## WZ GaAs, +1.5% isotropic strain within the (11-20) plane
TPSSh results
computed band gap: 0.9 eV
measured: unstrained GaAs (phase not stated): band gap 1.42 eV (298 K, direct, intrinsic)